Computed values

* trigonal Pt2TaSe6 (space group P-3m1): r2SCAN+D3(BJ) unit-cell edge length a 3.642 angstrom, unit cell dimension c 17.28 angstrom
* hexagonal Ni6RhCr (space group P-6m2), point defect Pd_Ni (site 1 of 2), 1 in 18: GGA-PBEsol unit-cell edge length a 5.010 angstrom, unit cell dimension c 4.098 angstrom, average distance from the dopant site to its 12 nearest neighbors 2.552 angstrom, ΔV/V (per-atom volumes) 1.863 %
* cubic SnCaF6 (space group Fm-3m): HSE unit-cell edge length a 8.463 angstrom, ρ_calc 2.989 g/cm^3, average nearest-neighbor distance 2.007 angstrom, minimum atomic pair distance r_min 1.971 angstrom
* monoclinic AlMo5Nb6 (space group C2/m), point defect Ti_Nb (next to 2 Al, 6 Mo and 6 Nb), 1 in 12: r²SCAN unit-cell edge length a 7.881 angstrom, unit-cell parameter b 13.69 angstrom, unit cell dimension c 4.517 angstrom, average distance from the dopant site to its 14 nearest neighbors 2.962 angstrom, ΔV/V (per-atom volumes) -0.521 %
* rhombohedral Sn4Pb12Se4AsTe11 (space group R3m): r²SCAN unit-cell edge length a 8.962 angstrom, unit cell dimension c 44.65 angstrom
* Co3Ni2Cu2 (space group R3m), Al substituting for Co (next to 9 Co and 3 Ni), 16.7% Al: r²SCAN unit-cell edge length a 2.507 angstrom, unit cell dimension c 42.83 angstrom, average distance from the dopant site to its 12 nearest neighbors 2.490 angstrom, ΔV/V (per-atom volumes) 2.087 %
* trigonal Ba2H3Br (space group P-3m1), point defect Cl_Br, 1 in 9: r²SCAN unit-cell edge length a 4.454 angstrom, unit cell dimension c 7.588 angstrom, average distance from the dopant site to its 14 nearest neighbors 3.568 angstrom, ΔV/V (per-atom volumes) -0.578 %
* ZrSn2Se6 (space group P-3m1), Cl substituting for Se (site 3 of 3), 1 in 24: r2SCAN+D3(BJ) unit-cell edge length a 3.817 angstrom, unit cell dimension c 18.65 angstrom, average distance from the dopant site to its 3 nearest neighbors 2.789 angstrom, ΔV/V (per-atom volumes) 0.142 %
* orthorhombic Ga2Au2Sr (space group Cmme): r²SCAN unit-cell edge length a 6.321 angstrom, unit-cell parameter b 6.364 angstrom, unit cell dimension c 10.62 angstrom
* 2H-tungsten telluride, point defect Se_W, 25% Se: r2SCAN+rVV10 unit-cell edge length a 3.576 angstrom, unit cell dimension c 14.49 angstrom, average distance from the dopant site to its 6 nearest neighbors 3.060 angstrom, ΔV/V (per-atom volumes) 3.029 %
* 2H epsilon-gallium(II) selenide: r2SCAN+D3(BJ) unit-cell edge length a 3.757 angstrom, unit cell dimension c 16.06 angstrom [measured: a = 3.755, c = 15.946 Å (ε (2H))]
* cubic copper selenophosphate (Cu3PSe4) (space group P-43m), point defect Sb_Se, 1 in 16: r²SCAN unit-cell edge length a 5.501 angstrom, average distance from the dopant site to its 4 nearest neighbors 2.517 angstrom, ΔV/V (per-atom volumes) 1.508 %
* monoclinic SnZnMgO4 (space group Cm), point defect F_O (site 5 of 6), 1 in 16: r²SCAN unit-cell edge length a 10.63 angstrom, unit-cell parameter b 6.087 angstrom, unit cell dimension c 6.178 angstrom, average distance from the dopant site to its 4 nearest neighbors 2.234 angstrom, ΔV/V (per-atom volumes) 2.313 %
* Cu3Au-type Cu3Pt, vanadium-for-Pt substitution, 1 in 8: r²SCAN unit-cell edge length a 3.684 angstrom, average distance from the dopant site to its 12 nearest neighbors 2.597 angstrom, ΔV/V (per-atom volumes) 0.045 %
* rhombohedral ordered Mg0.5Zn0.5Al2O4 (space group R3m), point defect S_O (next to 2 Al, 1 Mg and 1 Zn), 1 in 16: r²SCAN unit-cell edge length a 5.787 angstrom, unit cell dimension c 14.32 angstrom, average distance from the dopant site to its 4 nearest neighbors 2.227 angstrom, ΔV/V (per-atom volumes) 4.371 %
* CaWO4 (space group I41/a), Cd substituting for Ca, 1 in 8: HSE unit-cell edge length a 5.256 angstrom, unit cell dimension c 11.37 angstrom, average distance from the dopant site to its 8 nearest neighbors 2.448 angstrom, ΔV/V (per-atom volumes) -0.533 %
* rhombohedral gallium(II) sulfide (GaS) (space group R-3m), point defect Ti_Ga, 12.5% Ti: r2SCAN+D3(BJ) unit-cell edge length a 3.617 angstrom, unit cell dimension c 23.11 angstrom, average distance from the dopant site to its 4 nearest neighbors 2.395 angstrom, ΔV/V (per-atom volumes) 1.075 %
* cubic CmPt2 (space group Fd-3m): GGA-PBEsol unit-cell edge length a 7.629 angstrom
* tetragonal PdMoTi2 (space group P4/mmm): r²SCAN unit-cell edge length a 3.165 angstrom, unit cell dimension c 6.239 angstrom
* hexagonal RuWHfC (space group P-6m2): r²SCAN unit-cell edge length a 3.053 angstrom, unit cell dimension c 13.66 angstrom
* monoclinic magnesium oxalate (MgC2O4) (space group P2_1/c), point defect Li_Mg, 1 in 4: HSE unit-cell edge length a 5.409 angstrom, unit-cell parameter b 5.173 angstrom, unit cell dimension c 6.174 angstrom, average distance from the dopant site to its 6 nearest neighbors 2.223 angstrom, ΔV/V (per-atom volumes) 3.258 %
* monoclinic Au3Pd2La2 (space group C2/m): r²SCAN unit-cell edge length a 10.07 angstrom, unit-cell parameter b 4.398 angstrom, unit cell dimension c 7.282 angstrom, ρ_calc 11.83 g/cm^3, average nearest-neighbor distance 2.864 angstrom, β (conventional cell) 109.8 deg
* tetragonal OsRb2CsO4 (space group I-4m2), point defect Rh_Os, 1 in 4: r²SCAN unit-cell edge length a 6.593 angstrom, unit cell dimension c 7.899 angstrom, average distance from the dopant site to its 4 nearest neighbors 1.910 angstrom, ΔV/V (per-atom volumes) 1.494 %
* trigonal ordered In0.375Ga0.625Se (space group P3m1), point defect Pb_Ga (site 4 of 5), 1 in 15: r2SCAN+D3(BJ) unit-cell edge length a 3.882 angstrom, unit cell dimension c 32.84 angstrom, average distance from the dopant site to its 4 nearest neighbors 2.801 angstrom, ΔV/V (per-atom volumes) 1.714 %